With r2SCAN, we obtain for migration of the sulfur interstitial in platinum (Fm-3m, cubic) (at the highest saddle for diffusion in three dimensions, S next to 5 Pt) (remark: run without spin, though r2SCAN would give the crystal moments) a ħω of S (softer of two modes perpendicular to the path, fixed host) of 57 meV and an upper local-mode energy ħω_⊥ of sulfur transverse to the path (frozen host) of 66 meV.